Simulation summary

Formula; Case; Method; Remark; Result
gaseous Ir(N2); name: (dinitrogen)iridium; ωB97M-V//ωB97X-D3(BJ); "a ground state's spin is unsure; spin-contaminated"; anion relaxation energy (E_relaxed − E_neutral geometry) -0.09 eV
gaseous CrOCl4; name: tetrachlorooxochromium; ωB97M-V//ωB97X-D3(BJ); "spin-contaminated; not a one-electron transition, so may not be a spectrum's first strong band"; anion relaxation energy (E_relaxed − E_neutral geometry) -1.03 eV
gaseous TiF3(NH3); name: amminetrifluorotitanium; ωB97M-V//ωB97X-D3(BJ); "a ground state's spin is unsure; spin-contaminated"; anion relaxation energy, E(relaxed) − E(at neutral geometry), for an anion in loosely bound fragments -0.18 eV
gaseous SbO2; name: antimony dioxide; ωB97M-V//ωB97X-D3(BJ); -; anion relaxation energy (E_relaxed − E_neutral geometry) -0.28 eV
gaseous Re(OH)4; name: tetrahydroxorhenium; ωB97M-V//ωB97X-D3(BJ); a ground state's spin is unsure; anion relaxation energy (E_relaxed − E_neutral geometry) -0.47 eV
gaseous MnH(CO)3; name: tricarbonylhydridomanganese; ωB97M-V//ωB97X-D3(BJ); "a ground state's spin is unsure; spin-contaminated"; anion relaxation energy (E_relaxed − E_neutral geometry) -0.33 eV